ordered Ge0.125Si0.875C (P3m1), +1.5% uniaxial deformation along [0001] by GLLB-SC => hole mass (harmonic mean over directions) 0.672 m_e
Al4P3As (R3m), -1% uniaxial strain along [1-100] by PBE => hole mass (harmonic mean over directions) 0.338 m_e, energy relative to the unstrained cell 0.835 meV/atom, uniaxial stress, positive in tension -1.199 GPa